Simulation summary

a free-standing (010) film of 6 cation layers cut from monoclinic (P21/c) Hf0.5Zr0.5O2, Hf and Zr in alternate planes, with 2 HF taken up on each face per 27 Å² cell
functional: r2SCAN+rVV10
remark: not checked against measurements
surface formation energy (mean of both faces, relative to the crystal and free HF at 0 K): -0.9 J/m²
total energy referenced to the bulk monoclinic (P21/c) crystal and isolated HF molecules at T = 0 K: -238.6 meV per cation
integral adsorption energy per HF, starting from the uncovered film (negative for exothermic uptake): -2.115 eV

a free-standing (100) film of 6 cation layers cut from rutile (P42/mnm) SnO2, at -2% biaxial strain, bare
functional: r2SCAN on r2SCAN+rVV10 geometries
remark: not checked against measurements
surface formation energy (mean of both faces, relative to the equally strained crystal): 1.4 J/m²
energy relative to the bulk rutile (P42/mnm) phase without strain: 461.7 meV per cation
energy of the equally strained crystal that it was cut from relative to the bulk rutile (P42/mnm) phase without strain: 30.2 meV per cation
size of the vacuum-level shift from one face to the other: 0.00 eV

a free-standing (100) film of 8 cation layers cut from anatase (I41/amd) TiO2, 2×1 cell, with 4 × (O replaced by 2 F) on each face per 72 Å² cell
functional: r2SCAN on r2SCAN+rVV10 geometries
remark: not checked against measurements
surface formation energy (mean of both faces, relative to the crystal and free HF and H2O at 0 K): -0.6 J/m²
E(products) − E(reactants) per O replaced by 2 F when the clean slab reacts with HF and liberates H2O: -1.576 eV
size of the vacuum-level shift from one face to the other: 0.00 eV

(11-21)-oriented Ni2Al3 surface [P-3m1, No. 164], outer planes as cut: Ni/Al/Ni/Al at depths of 0.0/0.3/0.5/0.9 Å, axes: 4.0 × 4.0 × 4.9 Å
functional: optB88-vdW//rev-vdW-DF2
remark: not checked against measurements
surface formation energy (at mid-range chemical potentials): 2.4 J/m²